{"compound": "CdSeTeZn", "space_group": "R3m", "system": "biaxial ε∥ = -1.2%, (101̄0) plane", "method": "r²SCAN", "E_strained − E_unstrained [meV/atom]": 2.110, "average in-plane normal stress (+ tensile, − compressive) [GPa]": -0.985}
{"compound": "Pb₃S₂Te", "space_group": "P3̄m1", "method": "GGA-PBE", "mean atomic volume [Å3/atom]": 30}
{"compound": "AlB2-type ScB2", "space_group": "P6/mmm", "method": "GGA-PBEsol", "electronic density of states near the Fermi level (within about 0.2 eV) [states/eV per atom]": 0.307, "avg. Fermi velocity vF [10⁵ m/s]": 6.103}
{"compound": "CaO₆Ru₂Sr", "space_group": "P4/mmm", "system": "at 8 GPa", "method": "HSE", "remark": "doubtful", "largest local spin magnetic moment μ_spin [Bohr magnetons]": 1.092}
{"compound": "Al₂AsGaP₂", "space_group": "Imm2", "method": "HSE06@PBE", "calculated band gap [eV]": 2.2}
{"compound": "GeSi₄Sn", "space_group": "P3m1", "system": "+0.75% uniaxial deformation along [11̄00]", "method": "HSE", "remark": "doubtful: the step to a band edge, which was taken from another method's bands, may not hold here", "calculated direct band gap [eV]": 0.784}
{"compound": "N₃NbTa₂", "space_group": "P6̄m2", "method": "GGA-PBEsol", "density ρ [g/cm^3]": 12.91, "average nearest-neighbor distance [Å]": 2.214}
{"compound": "GaBAsSb", "space_group": "P3m1", "method": "GGA-PBEsol", "electronic density of states near the Fermi level (within about 0.2 eV) [states/eV per atom]": 0.397, "avg. Fermi velocity vF [10⁵ m/s]": 8.454, "c11 [GPa]": 121.8, "c12 [GPa]": 57.43, "c13 [GPa]": 35.86, "c33 [GPa]": 102.9}
{"compound": "CoRu", "space_group": "Pm3̄m", "method": "LDA", "net magnetic moment μ [μB per atom]": 0.7}
{"compound": "gamma-lithium aluminate", "measured": "LiAlO2 (phase not stated): Debye temperature 676 K (calorimetric, low-temperature heat capacity)", "method": "r²SCAN", "c33 [GPa]": 181.4, "c44 [GPa]": 64.87, "Poisson's ratio (Hill)": 0.270, "longitudinal sound velocity vl (polycrystalline) [km s⁻¹]": 8.121, "transverse acoustic velocity vT in polycrystalline form [km s⁻¹]": 4.556, "ΘD (elastic) [K]": 691.8}
{"compound": "SnPtS2Se2", "space_group": "P2/m", "method": "PBE+D3(BJ)", "remark": "without LO-TO splitting", "highest-frequency Γ mode without LO–TO splitting [cm-1]": 301}
{"compound": "CaMn₄O₁₂Zn₃", "space_group": "Im3̄", "method": "PBE+U", "mean atomic volume [Å3/atom]": 10}